a-GaZnO (Ga:Zn = 2:1), O atom (bonded to 2 Ga and 1 Zn at 1.83 to 2.10 Å), defect-free, quenched sample 6 by LAK on r2SCAN geometries (remark: such values missed their lab check; a learned potential made the glass) => ¹⁷O QCC (C_Q) 4.68 MHz
amorphous Ga-Zn oxide (Ga:Zn = 5:1), O atom (bonded to 3 Ga at 1.81 to 2.03 Å), defect-free, quenched sample 4 by r2SCAN with semicore states (remark: such values missed their lab check; a learned potential made the glass) => ¹⁷O QCC (C_Q) 5.27 MHz
amorphous 3:2:1 indium-gallium-zinc oxide, O atom (bonded to 4 In at 2.19 to 2.24 Å), defect-free, quenched sample 7 by LAK on r2SCAN geometries (remark: such values missed their lab check; a learned potential made the glass) => ¹⁷O QCC (C_Q) 2.31 MHz